{"compound": "zinc-blende ZnSe", "system": "[111] axis strained uniaxially by -1%", "method": "GW (G₀W₀@PBE)", "computed smallest valence-to-conduction band gap at the same k-point [eV]": 2.338, "measured": "unstrained ZnSe (cubic, F-43m): band gap = 2.67 eV (300 K)"}